Simulation summary

With PBEsol, we obtain for the (001) surface of IrCo2 [C2/m] (17.5 Å film) a mean distance to the closest neighbouring atom of 2.473 angstrom, a separation of the film's two opposite outermost atomic planes of 15.74 angstrom and a shortest interatomic distance d_min of 2.448 angstrom. Calculations on the (010) facet of ordered Ga0.5Al0.5N [Pna21] (15.7 Å thick) with r2SCAN yield a mean distance to the closest neighbouring atom of 1.874 angstrom, a separation of the film's two opposite outermost atomic planes of 14.21 angstrom and a shortest interatomic distance d_min of 1.781 angstrom. Calculations on the (100) surface of Nb3Ge2 [P4/mbm] (13.6 Å film) with r2SCAN yield a mean distance to the closest neighbouring atom of 2.615 angstrom, a separation of the film's two opposite outermost atomic planes of 12.35 angstrom and a shortest interatomic distance d_min of 2.567 angstrom. Calculations on the (110) facet of CaO4 [P2/m] (9.1 Å thick) with PBEsol yield a mean distance to the closest neighbouring atom of 1.554 angstrom, a separation of the film's two opposite outermost atomic planes of 8.561 angstrom and a shortest interatomic distance d_min of 1.253 angstrom. With HSE06, we obtain for the (11-20) facet of Cd2Mg2Se3Te [R3m] (4.3 Å thick) a mean distance to the closest neighbouring atom of 2.553 angstrom, a separation of the film's two opposite outermost atomic planes of 3.085 angstrom and a shortest interatomic distance d_min of 2.494 angstrom. Calculations on the (311) surface of Ni3In [Pm-3m] (5.6 Å film) with PBEsol yield a mean distance to the closest neighbouring atom of 2.437 angstrom, a separation of the film's two opposite outermost atomic planes of 4.585 angstrom and a shortest interatomic distance d_min of 2.341 angstrom. Calculations on the (100) facet of Hf3Te [I-4] (11.1 Å thick) with r2SCAN yield a mean distance to the closest neighbouring atom of 2.864 angstrom, a separation of the film's two opposite outermost atomic planes of 11.73 angstrom and a shortest interatomic distance d_min of 2.795 angstrom. Calculations on a (100) film of BaPdSn3 (about 10 Å thick, with Pt for the outermost Pd) with PBEsol yield a mean distance to the closest neighbouring atom of 2.826 angstrom, a vertical distance between the top and bottom atoms of 7.635 angstrom and a nearest-neighbor distance between a substituted site and the rest of the film of 2.578 angstrom. Calculations on the (11-20) facet of Ti4C2AsP [P-6m2] (4.7 Å thick) with r2SCAN yield a mean distance to the closest neighbouring atom of 2.162 angstrom, a separation of the film's two opposite outermost atomic planes of 3.819 angstrom and a shortest interatomic distance d_min of 2.027 angstrom. With PBEsol, we obtain for the (101) surface of Co2PtNi2Al5 [P4/mmm] (11.1 Å film) a mean distance to the closest neighbouring atom of 2.441 angstrom, a separation of the film's two opposite outermost atomic planes of 10.44 angstrom and a shortest interatomic distance d_min of 2.358 angstrom. Calculations on the (110) surface of ScIrCoGa [F-43m] (8.6 Å film) with PBEsol yield a mean distance to the closest neighbouring atom of 2.543 angstrom, a separation of the film's two opposite outermost atomic planes of 6.815 angstrom and a shortest interatomic distance d_min of 2.451 angstrom. Calculations on a (110) film of Pt2Ag3 (about 9 Å thick ({210} on the underlying cubic axes), with Au for the outermost Ag) with PBEsol yield a mean distance to the closest neighbouring atom of 2.697 angstrom, a vertical distance between the top and bottom atoms of 7.707 angstrom and a nearest-neighbor distance between a substituted site and the rest of the film of 2.703 angstrom. Calculations on a (101) surface slab of PtIr2Ti3 (~11 Å thick ({301} of the parent tetragonal lattice), outermost Ir replaced by Rh) with PBEsol yield a mean distance to the closest neighbouring atom of 2.588 angstrom, a vertical distance between the top and bottom atoms of 9.909 angstrom and a nearest-neighbor distance between a substituted site and the rest of the film of 2.504 angstrom. Calculations on the (10-10) surface of Zr3PdAu2Zn3 [P-62m] (12.9 Å film) with PBEsol yield a mean distance to the closest neighbouring atom of 2.681 angstrom, a separation of the film's two opposite outermost atomic planes of 10.88 angstrom and a shortest interatomic distance d_min of 2.603 angstrom. With r2SCAN, we obtain for the (110) facet of Zn2PdY3 [P4/mmm] (9.9 Å thick) a mean distance to the closest neighbouring atom of 2.933 angstrom, a separation of the film's two opposite outermost atomic planes of 7.562 angstrom and a shortest interatomic distance d_min of 2.832 angstrom. With PBEsol, we obtain for the (11-20) facet of Ni3Co [P-6m2] (6.1 Å thick) a mean distance to the closest neighbouring atom of 2.365 angstrom, a separation of the film's two opposite outermost atomic planes of 4.716 angstrom and a shortest interatomic distance d_min of 2.343 angstrom.